First-principles data

crystal & system & method & remark & silicon doping energy ΔE for film + SiO2 (α-cristobalite) → doped film + HfO$_2$ (monoclinic) [eV per Si] & change in the vacuum level difference across the slab relative to the undoped slab (surface closer to the dopants minus surface farther away) [eV] \\
\hline
free-standing (111) slab of monoclinic (P21/c) Hf$_{0.5}$Zr$_{0.5}$O$_2$ with 6 cation layers & Hf and Zr in alternate planes, bare, doped with 1 Si for Hf per 49 Å² cell, dopants in the outermost cation layer & LDA on r2SCAN+rVV10 geometries & not checked against measurements; includes a lasting rearrangement of the host & 0.099 & 0.30 \\